Within r²SCAN+rVV10, Ga₅Ag₇Ti₄ (P4/mmm, tetragonal) is found to have a net magnetic moment of 0.00 μB/atom.

Within r2SCAN, ThYbLa₂ (P4/mmm, tetragonal) is found to have a net magnetic moment of 0.00 μB/atom.

RbAsH₂ (Amm2, orthorhombic) was studied in r2SCAN, where its net magnetic moment equals 0.00 μB/atom.

Within r²SCAN, from the Fermi surface, cubic perovskite MoNaO₃ is found to have a mean plasma frequency of 5.21 eV.

Within HSE06, Ta₂Ba₃S₈ (P2/m, monoclinic) is found to have a computed band gap of 1.36 eV.

ScMgSi (P-62m) was studied in r2SCAN, where its volume equals 19.1 Å³/atom.

ordered K₀.₅Na₀.₅Pb (R-3m, rhombohedral) was studied in r²SCAN+rVV10, where its formation energy equals -0.22 eV/atom.

Within r2SCAN, PdV2O6 (P2/m) is found to have a formation energy of -2.00 eV/atom.